Simulation summary

At the r²SCAN+rVV10 level, CeGdH2Br4 (P-6m2, #187) shows an ab-plane effective electron mass of 28 m0. At the r²SCAN+rVV10 level, Er7C2NI12 (P-1, #2) shows an electron mass 3° off the [111] direction of 0.95 m0, an electron mass 21° off the [11−1] direction of 1.5 m0 and an electron mass 11° off the [1−10] direction of 12 m0. At the r²SCAN+rVV10 level, Cs3H2I3 (P-1, #2) shows an electron mass 26° off the [1−11] direction of 0.36 m0, an electron mass 30° off the [11−1] direction of 0.53 m0 and an electron mass 20° off the [111] direction of 0.57 m0. According to DFT-r2SCAN, SrHgCd2F8 (Pmmm, #47) has an electron mass parallel to the b-axis of 0.47 m0, an electron m* (∥ a) of 0.49 m0 and an electron mass parallel to the c-axis of 0.59 m0. At the r²SCAN+U level, MgNiSnO(PO4)2 (Pnma, #62) shows an electron mass parallel to the b-axis of 0.43 m0, an electron m* (∥ a) of 0.56 m0 and an electron mass parallel to the c-axis of 0.61 m0. At the r²SCAN+rVV10 level, C12H8ClFN4O7 (P-1, #2) shows an electron m* (∥ a) of 5.0 m0. According to r²SCAN+rVV10, C6H4N3NaO3S (P2_1/c, #14) has an electron effective mass perpendicular to the ab plane of 3.3 m0, an electron mass parallel to the b-axis of 6.3 m0 and an electron m* (∥ a) of 48 m0. At the DFT-r2SCAN level, BaWN3 (C2/m) shows an electron mass parallel to the b-axis of 1.1 m0, an electron mass 13° off the [10−1] direction of 11 m0 and an electron mass 28° off the [101] direction of 21 m0. At the r²SCAN+rVV10 level, Sr2AgP (R-3m, #166) shows an ab-plane effective electron mass of 0.27 m0 and an electron mass parallel to the c-axis of 0.34 m0. At the DFT-r2SCAN level, KCu(SO4)2 (C2/m) shows an electron mass parallel to the b-axis of 1.3 m0. At the DFT-r2SCAN level, Ba3B10O17Br2 (C2/c) shows an electron effective mass me* at 14° from a of 0.53 m0 and an electron mass transverse to that direction of 0.65 m0. At the r²SCAN+rVV10 level, CsK3ZnSb2 (P63/mmc) shows an ab-plane effective electron mass of 0.49 m0 and an electron mass parallel to the c-axis of 0.33 m0. According to DFT-r2SCAN, LaBiO2S (P3m1, #156) has an ab-plane effective electron mass of 0.62 m0 and an electron mass parallel to the c-axis of 0.71 m0. At the DFT-r2SCAN level, Rb2SrCd2O4 (C2/m) shows an electron m* at 21° relative to the a–b plane normal of 0.29 m0, an effective mass of electrons in the [10−1] direction of 0.60 m0 and an electron mass parallel to the b-axis of 0.66 m0. According to r²SCAN+rVV10, thallium trichloride (C2/m, #12) has an electron m* at 13° relative to the a–b plane normal of 0.50 m0, an electron effective mass me* at 13° from a of 0.62 m0 and an electron mass parallel to the b-axis of 0.63 m0. According to r²SCAN+U, FeSnF6 (P-1, #2) has an electron m* at 6° relative to the a–b plane normal of 0.59 m0, a conduction-band effective mass 14° off the ac-plane normal of 0.63 m0 and an electron effective mass me* at 8° from a of 0.65 m0. At the DFT-r2SCAN level, Sr2AlO3Cl (P4/nmm, #129) shows an ab-plane effective electron mass of 0.48 m0 and an electron mass parallel to the c-axis of 1.4 m0. At the DFT-r2SCAN level, Ca2ZnWN4 (Pmn2_1, #31) shows an electron mass parallel to the c-axis of 1.3 m0, an electron m* (∥ a) of 2.2 m0 and an electron mass parallel to the b-axis of 3.0 m0. At the r²SCAN+U level, Cs2BaCo2O6 (C2/m, #12) shows an electron mass parallel to the b-axis of 2.7 m0 and an electron m* (∥ a) of 44 m0. At the DFT-r2SCAN level, Na2PdH2F8 (C2/m) shows an electron mass parallel to the b-axis of 6.8 m0, an electron m* at 14° relative to the a–b plane normal of 8.4 m0 and an electron effective mass me* at 14° from a of 13 m0. At the r²SCAN+rVV10 level, C7H12CuN5S3 (P21/m) shows an electron mass parallel to the b-axis of 2.0 m0, an electron m* at 19° relative to the a–b plane normal of 3.7 m0 and an electron effective mass me* at 19° from a of 9.5 m0. At the DFT-r2SCAN level, Na2Ba4W2O11 (Amm2, #38) shows an electron m* (∥ a) of 2.1 m0, an electron mass parallel to the c-axis of 2.2 m0 and an electron mass parallel to the b-axis of 2.7 m0. According to r²SCAN+rVV10, Li2Ba2BiP (P-6m2, #187) has an ab-plane effective electron mass of 0.34 m0 and an electron mass parallel to the c-axis of 0.80 m0. According to r²SCAN+rVV10, Tl2MnSiS4 (C2/c, #15) has an electron mass parallel to the b-axis of 0.98 m0, an electron effective mass me* at 10° from a of 1.4 m0 and an electron m* at 10° relative to the a–b plane normal of 2.7 m0. At the r²SCAN+rVV10 level, CeBr2 (R3m, #160) shows an ab-plane effective electron mass of 38 m0. At the r²SCAN+rVV10 level, C16H19ClFN (P-1, #2) shows an electron mass 13° off the [111] direction of 2.7 m0, an electron mass 26° off the [11−1] direction of 6.6 m0 and an electron mass 8° off the [1−10] direction of 17 m0. At the r²SCAN+rVV10 level, CsGeP (P6_3mc, #186) shows an ab-plane effective electron mass of 0.30 m0 and an electron mass parallel to the c-axis of 2.3 m0. At the r²SCAN+rVV10 level, NaScCl4 (Pbcn, #60) shows an electron mass parallel to the c-axis of 3.7 m0 and an electron m* (∥ a) of 15 m0. According to r²SCAN+rVV10, C16H11CdIN2O (P-1, #2) has an electron mass 15° off the [1−11] direction of 0.91 m0, an electron mass 12° off the [1−1−1] direction of 8.6 m0 and an electron mass 14° off the [110] direction of 36 m0. At the DFT-r2SCAN level, Ba2CaB6O12 (R-3, #148) shows an ab-plane effective electron mass of 0.71 m0 and an electron mass parallel to the c-axis of 0.42 m0. At the r²SCAN+rVV10 level, Rb3Ho2YSe6 (C2/m, #12) shows an electron mass parallel to the b-axis of 0.46 m0, an electron m* (∥ a) of 0.46 m0 and an electron effective mass perpendicular to the ab plane of 0.68 m0. At the r²SCAN+U+rVV10 level, KHgCoCl5 (C2/c, #15) shows a me* (13° from [001]) of 0.59 m0, an electron mass parallel to the b-axis of 0.98 m0 and a mn* at 13° to the bc-plane normal of 1.4 m0.